Calculated properties

Crystal & Symmetry & System & Theory & Remark & Result \\
\hline
monoclinic HfO2 & P21/c & S on O's site next to Ti on Hf's site, charge +2, on the O site with 3 Hf at 2.04 to 2.14 Å & DFT-r2SCAN & - & net atomic charge from Bader analysis for one O atom 3.0 Å from the center of the defect -1.27 e; net atomic charge from Bader analysis for one Hf atom 3.0 Å from the center of the defect 2.58 e; O Bader charge averaged over 2 atoms located 3.3 Å from the center of the defect -1.29 e; O Bader charge averaged over 2 atoms located 3.5 Å from the center of the defect -1.31 e; net atomic charge from Bader analysis for one O atom 3.6 Å from the center of the defect -1.30 e; net atomic charge from Bader analysis for one Hf atom 3.6 Å from the center of the defect 2.64 e \\
ordered Hf$_{0.5}$Zr$_{0.5}$O$_2$ & #7 & substitutional Ti on the Hf site adjacent to substitutional La on the Hf site, polar orthorhombic phase, Hf and Zr in alternate (001) planes, charge -1, atom: O with 1 Hf at 2.05 Å, 2 Zr at 2.08 to 2.15 Å and 1 Ti at 2.58 Å, 2.6 Å from the defect & DFT-r2SCAN & - & QTAIM atomic charge of O in the ground state -1.30 e; Δq$_{Bader}$(O) relative to the pristine bulk 0.04 e \\
A-type lanthanum(III) oxide & - & H in an interstitial position adjacent to substitutional Hf on the La site, charge 0, on the O site with 4 La at 2.37 to 2.45 Å & DFT-r2SCAN & - & net atomic charge from Bader analysis for one O atom 1.2 Å from the center of the defect -1.37 e; net atomic charge from Bader analysis for one La atom 1.9 Å from the center of the defect 2.08 e; net atomic charge from Bader analysis for one O atom 2.0 Å from the center of the defect -1.36 e; O Bader charge averaged over 2 atoms located 2.8 Å from the center of the defect -1.38 e; O Bader charge averaged over 2 atoms located 3.1 Å from the center of the defect -1.35 e; La Bader charge averaged over 2 atoms located 3.3 Å from the center of the defect 2.08 e \\
amorphous Al2O3 with 7.2 OH per nm² & - & surface O atom (bonded to H and 2 Al, and to Mg of the adsorbate; donating an H bond to O; 1.3 Å below the adsorbate-free surface's top heavy atom) beside adsorbed MgCp2 (with a ligand detached from its metal), coverage 0.90 per nm² & r2SCAN on r2SCAN+rVV10 geometries & one small patch, and a learned potential made the glass; the surface is metastable, as it has a lower form; partly dissociated, with a bond stretched by over 18%; a bond of the surface opens & Q$_{Bader}$ of O (ground state) -1.56 e; q$_{Bader}$(O) with the core hole (hole charge included) -0.95 e \\
α-cristobalite SiO$_2$(101) with 4.9 Q³ silanols/nm² & - & O atom (in CH3AlClO3; bonded to 2 O) of the adsorbed product of the step O-AlMeCl* + O3 → O-AlCl(CH2-OOOH)* (earlier: AlMe2Cl monomer binds at O-H and loses Me as CH4), coverage 0.61 per nm² & r2SCAN on r2SCAN+rVV10 geometries & the product may have lower forms; less sure, as electrons probably drifted into a level that the hole pulls down & q$_{Bader}$(O) with the core hole (hole charge included) 0.06 e; number of electrons gained by the adsorbate on core-hole formation from Bader analysis, which overestimates the charge transfer 0.14 \\
bixbyite indium sesquioxide & #206 & substitutional W on the In site adjacent to substitutional Ga on the In site, charge +3, on the In site with 6 O at 2.13 to 2.23 Å & DFT-r2SCAN & - & net atomic charge from Bader analysis for one O atom 1.1 Å from the center of the defect -1.27 e; net atomic charge from Bader analysis for one O atom 1.5 Å from the center of the defect -1.15 e; net atomic charge from Bader analysis for one O atom 2.4 Å from the center of the defect -1.28 e; net atomic charge from Bader analysis for one O atom 2.6 Å from the center of the defect -1.27 e; partial charge q from Bader analysis of one O atom 2.8 Å away from the defect center, the lower in signed value of 2 types there -1.27 e; net Bader charge of one oxygen atom located 2.8 Å from the center of the defect, for the higher-valued of 2 kinds of site there -1.19 e \\
bare AlN(10-10) & - & O atom (in C4H10AlO; bonded to C and Al, and to Al of the surface) of reacted AlMe2(OiPr) (split into C4H10AlO (on Al and N) and CH3 (on Al)), coverage 0.59 per nm² & r2SCAN on r2SCAN+rVV10 geometries & other products may be lower & Q$_{Bader}$ of O (ground state) -1.45 e; q$_{Bader}$(O) with the core hole (hole charge included) -0.85 e; number of electrons gained by the adsorbate on core-hole formation from Bader analysis, which overestimates the charge transfer 0.17 \\
monoclinic zirconium oxide & - & O vacancy defect adjacent to substitutional Cl on the O site, charge +1, on the O site with 3 Zr at 2.05 to 2.16 Å, atom: O with 4 Zr at 2.06 to 2.31 Å, 4.4 Å from the defect & DFT-r2SCAN & - & QTAIM atomic charge of O in the ground state -1.34 e; Δq$_{Bader}$(O) relative to the pristine bulk 0.02 e \\
MgO (magnesia) & #225 & Mg vacancy defect adjacent to substitutional Ti on the Mg site, charge 0, atom: O with 1 Ti at 1.89 Å and 4 Mg at 2.05 to 2.25 Å, 1.9 Å from the defect & DFT-r2SCAN & - & QTAIM atomic charge of O in the ground state -1.42 e; Δq$_{Bader}$(O) relative to the pristine bulk 0.25 e \\
zircon-type hafnium orthosilicate & - & substitutional Ti on the Hf site adjacent to Si on the Hf site, charge 0 & DFT-r2SCAN & - & net atomic charge from Bader analysis for one O atom 1.1 Å from the center of the defect -1.59 e; net atomic charge from Bader analysis for one O atom 1.6 Å from the center of the defect -1.36 e; net atomic charge from Bader analysis for one Si atom 2.0 Å from the center of the defect 3.19 e; net atomic charge from Bader analysis for one O atom 2.4 Å from the center of the defect -1.57 e; net atomic charge from Bader analysis for one O atom 2.6 Å from the center of the defect -1.45 e; net atomic charge from Bader analysis for one O atom 2.7 Å from the center of the defect -1.47 e \\
p(2×1)-O/Mo(110) (0.5 ML, threefold hollow) & - & O atom (in C4H10O3P; bonded to P, and to Mo of the surface; accepting an H bond from O) of reacted BuPO3H2 (split into C4H10O3P (on Mo) and H (on O)), coverage 0.55 per nm² & r2SCAN on r2SCAN+rVV10 geometries & other products may be lower & Q$_{Bader}$ of O (ground state) -1.47 e; q$_{Bader}$(O) with the core hole (hole charge included) -0.88 e; number of electrons gained by the adsorbate on core-hole formation from Bader analysis, which overestimates the charge transfer 0.34 \\
pristine (101) facet of anatase TiO$_2$ & - & O atom (bonded to Ru; one of 2 alike) of intact adsorbed RuO4, coverage 0.86 per nm² & r2SCAN on r2SCAN+rVV10 geometries & - & Q$_{Bader}$ of O (ground state) -0.51 e \\